Compound & Space group & Functional & Energy of mixing from Zn5SeTe4 and Hg5SeTe4 in the I-4 structure [meV/atom] \\
\hline
HgZn₄SeTe₄ & #1 & DFT-PBEsol & 4.474 \\